Simulation summary

| compound | symmetry | system | functional | remark | result |
|---|---|---|---|---|---|
| Ti₃SnO | Cmcm | - | r2SCAN | - | DOS within ~0.4 eV of EF 0.746 states/eV per atom |
| Mg₅NiRh₅P | C2/m | middle one of the dopant pairs | r2SCAN | - | DOS within ~0.4 eV of EF 0.299 states/eV per atom; pairwise interaction energy ΔE_int (positive = repulsive) -0.007 eV |
| Sr₂Ca₆Ir | Fm-3m | La_Ca center, 1 in every 24 substituted | HSE06 | - | DOS within ~0.4 eV of EF 0.766 states/eV per atom |
| Ba7Al4Ge9 | Fmm2 | Hg substituting for Al (4-fold site), 1 in 8 | HSE06 | - | DOS within ~0.4 eV of EF 0.262 states/eV per atom |
| MgCdPt4Ga2 | Cmmm | - | rev-vdW-DF2 | - | DOS within ~0.4 eV of EF 0.289 states/eV per atom |
| NbW₄Si₁₀ | I4/mmm | As_Si center (site 3 of 5), doped with 10% arsenic | PBEsol | - | DOS within ~0.4 eV of EF 0.233 states/eV per atom |
| Y₈GaTe₄S₃ | R-3m | Se_Te center (site 1 of 2), 1 in every 8 substituted | vdW-DF2 | - | DOS within ~0.4 eV of EF 0.407 states/eV per atom |
| NbTi₃O₈ | C2/m | Hf_Ti center (site 1 of 2), 1 in every 12 substituted | TASK | - | DOS within ~0.4 eV of EF 0.486 states/eV per atom |
| Ir₃Cu₄Al₃ | P-1 | Zn_Cu center (next to 4 Al, 4 Cu and 3 Ir), 1 in every 12 substituted | optB88-vdW | - | DOS within ~0.4 eV of EF 0.474 states/eV per atom |
| Pt₂Ag | I4₁/amd | - | HSE06 | doubtful | DOS within ~0.4 eV of EF 0.260 states/eV per atom |
| Mg₅RhAg | P4/mmm | Agᵢ⁰ center, calculated in a cell of 28 atoms | PBEsol | - | DOS within ~0.4 eV of EF 0.404 states/eV per atom |
| Mg₃Y₃IrAgCu | P3 | Cu_Mg⁰ center, calculated in a cell of 27 atoms | vdW-DF-C09 | - | DOS within ~0.4 eV of EF 0.744 states/eV per atom |
| Ti₃TaRu₂ | P4/mmm | Mo_Ta center, 1 in every 4 substituted | OFR2 | - | DOS within ~0.4 eV of EF 0.664 states/eV per atom |
| Nb₈NiPt₃ | I4mm | - | r2SCAN | - | DOS within ~0.4 eV of EF 0.817 states/eV per atom; VRH shear modulus G 59.57 GPa; aggregate Young's modulus Y (VRH) 162.8 GPa; enthalpy of mixing ΔH_mix from the P4/nmm end members Nb₂Pt and Nb₂Ni -1.322 meV per atom; Hill-averaged Poisson ratio 0.366; polycrystalline longitudinal sound velocity 4.976 km s⁻¹ |
| Sb₃Se₂ | R-3m | Sbᵢ⁰ center, calculated in a cell of 35 atoms | optB86b-vdW | - | DOS within ~0.4 eV of EF 0.376 states/eV per atom |
| Zr₅IrGa₂ | I4/mmm | - | PBEsol | - | DOS within ~0.4 eV of EF 0.848 states/eV per atom |
| Zr₄Ti₄CuAg₃ | Cm | - | PBEsol | - | DOS within ~0.4 eV of EF 0.855 states/eV per atom; enthalpy of mixing ΔH_mix from the I4mm end members ZrTiAg and ZrTiCu 13.32 meV per atom |
| WAl₅ | P6₃22 | Mn_W center, 1 in every 6 substituted | HSE06 | - | DOS within ~0.4 eV of EF 0.171 states/eV per atom |
| HfTa₂VC₃ | R3m | - | HISS | - | DOS within ~0.4 eV of EF 0.374 states/eV per atom |
| Pt₅Sn | Cmmm | V_Pt⁰ center (site 1 of 3), calculated in a cell of 36 atoms | r2SCAN | - | DOS within ~0.4 eV of EF 0.700 states/eV per atom |
| Co₂PtCu₅ | Cmmm | Zn_Co center (next to 2 Co and 10 Cu), 1 in every 8 substituted | HSEsol | - | DOS within ~0.4 eV of EF 0.252 states/eV per atom; spin polarization near EF -15.86 %; highest spin magnetic moment among all atomic sites 2.331 μB |
| CaIr₂Si | I4₁/amd | - | PBEsol | - | DOS within ~0.4 eV of EF 0.472 states/eV per atom |
| palladium silicide | P31m | - | TM | - | DOS within ~0.4 eV of EF 0.210 states/eV per atom |
| TiWPt₂Si₄ | P4/mmm | Ta_Ti center, 1 in every 4 substituted | vdW-DF3-opt1 | - | DOS within ~0.4 eV of EF 0.495 states/eV per atom |